First-principles data

With HSE06-D3(BJ)//r2SCAN+rVV10, we obtain for the etch step (*NH)(*O)2SiF + HF(g) + H2O(g) → (*O)2SiF2···*NH2 + H2O(g) (HF adding across the Si-N back bond, with H2O as the proton's relay; NH in place of one of the site's O neighbours) on hydroxylated α-cristobalite SiO2(101) with 4.9 single silanols per nm² (periodic surface cell, 1.63 nm² in area) (remark: not checked against measurements) a ΔEco-ads of the two molecules prior to reaction (negative means binding) of -1.14 eV, a ΔE (separated reactants → separated products) of -0.44 eV, a ΔE from separated reactants to adsorbed products, prior to desorption of -0.90 eV and an energy to desorb the gaseous product of 0.46 eV.

Calculations on the etch step (*Si)2(*SiH)Si(OH) + H2O(g) + H2O(g) → (*Si)2Si(OH)2 + *SiH2 + H2O(g) (H2O breaking the Si-Si dimer bond, with a second H2O as the proton's relay) on Si(100) 2×1 with each dimer OH-capped on one atom and H-capped on the other, the OH-capped atoms all on the same side of the row (periodic surface cell, 1.18 nm² in area) with rev-vdW-DF2//r2SCAN+rVV10 (remark: not checked against measurements) yield a ΔEco-ads of the two molecules prior to reaction (negative means binding) of -1.31 eV, a ΔE (separated reactants → separated products) of -0.91 eV, a ΔE from separated reactants to adsorbed products, prior to desorption of -1.20 eV and an energy to desorb the gaseous product of 0.29 eV.